Simulation summary

## polar Pca2₁ phase of HfO2 with 3.12 cat.% Co and compensating vacancies on 1.56% of O sites, zero stress, one Hf31CoO63 special quasirandom structure (SQS)
r2SCAN+rVV10 results
volume per cation site: 33.09 Å³
mean polar displacement of the anions from their fluorite sites: 0.275 Å
net spin moment of the cell (from a start with parallel spins): 3 μB

## Mg/Hf co-substituted wurtzite GaN with cation-site fractions of 12.5% Mg and 12.5% Hf, zero external stress, single Ga36Mg6Hf6N48 SQS cell, concerted ferroelectric switching via layered hexagonal geometry
r2SCAN+rVV10 results
volume per cation site (at the transition state): 23.01 Å³
c/a ratio (at the transition state): 1.361
calculated band gap (at the transition state): 1.73 eV

## wz-AlN with Sc on 16.7% of all cation sites, added plane by plane to adjacent (0001) layers, Al40Sc8N48 supercell, zero stress
r2SCAN+rVV10 results
volume per cation site: 21.97 Å³
c/a ratio: 1.596
mean internal parameter u: 0.3828

## HfO2 in the tetragonal P42/nmc phase with 12.5% cerium substitution on the cation sublattice, zero stress, one Hf28Ce4O64 special quasirandom structure (SQS)
r2SCAN+rVV10 results
remark: the tetragonal cell is distorted, and is tetragonal only on average
volume per cation site: 34.00 Å³